Crystal	Symmetry	Functional	Remark	Mixing energy relative to InGa2As3 and AlGa2As3 in the Imm2 structure [meV/atom]
aluminum indium gallium arsenide (AlInGa4As6)	Cm	PBE0	doubtful: it includes the strain energy of another functional's geometry	2.709